{"formula": "Zr₂PdAu₃", "sg": "#99", "xc": "vdW-DF-cx", "near-Fermi-level density of states (DOS, window half-width ≈ 0.4 eV) [states/eV per atom]": 0.436}
{"formula": "SrLaRh₂N₂", "sg": "#115", "case": "neutral interstitial N, 24-atom simulation cell", "xc": "HSE06", "near-Fermi-level density of states (DOS, window half-width ≈ 0.4 eV) [states/eV per atom]": 0.343}
{"formula": "La2Ir2Cu", "sg": "C2/m", "case": "Hf substituting for La, 1 in 12", "xc": "LDA", "near-Fermi-level density of states (DOS, window half-width ≈ 0.4 eV) [states/eV per atom]": 0.628}
{"formula": "TiPt₁₂Sn₃", "sg": "#123", "case": "neutral antisite Sn on the Pt sublattice (site 2 of 5), 32-atom simulation cell", "xc": "r²SCAN+SOC", "near-Fermi-level density of states (DOS, window half-width ≈ 0.4 eV) [states/eV per atom]": 0.476}